Computed values

crystal	symmetry	system	method	result
wurtzite GaN	P6₃mc	N–Sn complex (Nᵢ–Sn_Ga), q = 0, point group C1, approximately Cs	HSE06 at r2SCAN's lattice	length of the defect's N-N bond 1.538 angstrom
wurtzite AlN	P63mc	interstitial N next to interstitial N, charge 0, C1 symmetry	PBEsol at r2SCAN's lattice	d_min(N–N) at the defect 1.258 angstrom